First-principles data

formula & symmetry & method & formation energy [eV/atom] \\
\hline
Cs$_{2}$SnBiAs & No. 46 & r²SCAN & -0.50 \\